Simulation summary

Lu₂PtGe₆(221) surface (C2/m, monoclinic)
functional: r2SCAN
work function Φ: 4.28 eV

Mn₃N₄(121) surface (Pnma, orthorhombic)
functional: r2SCAN
work function Φ: 5.16 eV

Ti₆N₅(101̄) surface (C2/m, monoclinic)
functional: r2SCAN
work function Φ: 2.95 eV

orthorhombic TiNiSi (Pnma), (013) surface, no spin
functional: r2SCAN
work function Φ: 4.41 eV

MoB(102) surface (Pnma, orthorhombic)
functional: r2SCAN
work function Φ: 4.51 eV

Ti₄ZnN₂(130) surface (Cmcm, orthorhombic)
functional: r2SCAN
work function Φ: 3.80 eV

Tm2Pt (Pnma), (011) surface
functional: r2SCAN
work function Φ: 2.95 eV

Li2InTe2 (P-3m1), (11-22) surface
functional: r2SCAN
work function Φ: 4.31 eV

SrCu₂MnN₂(111) surface (P4/nmm, tetragonal)
functional: r2SCAN
work function Φ: 3.76 eV

FeGa (R-3m), (10-10) surface
functional: r2SCAN
work function Φ: 4.51 eV

TaW₂Mo₂(112) surface (I4/mmm, tetragonal)
functional: r2SCAN
work function Φ: 4.14 eV

Y4Hf5N10 (P2/m), (211) surface
functional: r2SCAN
work function Φ: 2.01 eV

keithconnite (Pd₂₀Te₇), (112̄0) surface
functional: r2SCAN
work function Φ: 4.63 eV

NaTi2Ta4Bi2 (I4/mmm), (001) surface
functional: r2SCAN
work function Φ: 2.29 eV

Hf₅Sn₃(0001) surface (P6₃/mcm, hexagonal)
functional: r2SCAN
work function Φ: 3.42 eV

RhAuAl₂(001) surface (Cmme, orthorhombic)
functional: r2SCAN
work function Φ: 4.77 eV

BaCuGe (Pnma), (101) surface
functional: r2SCAN
work function Φ: 2.04 eV

rock-salt MnN(100) surface (Fm3̄m, cubic)
functional: r2SCAN
work function Φ: 3.75 eV

LaMgSn(210) surface (Pnma, orthorhombic)
functional: r2SCAN
work function Φ: 3.66 eV

NiTe3 (Pnnm), (001) surface, no spin
functional: r2SCAN+rVV10
work function Φ: 4.86 eV

W₂MoGa(001) surface (P4/nmm, tetragonal)
functional: r2SCAN
work function Φ: 3.79 eV

Cu4S3 (P21212), (001) surface
functional: r2SCAN
work function Φ: 5.61 eV

LuNi(010) surface (Cmcm, orthorhombic), treated as non-magnetic
functional: r2SCAN
work function Φ: 2.95 eV

Sc2SiAs (Cmcm), (111) surface
functional: r2SCAN+rVV10
work function Φ: 4.10 eV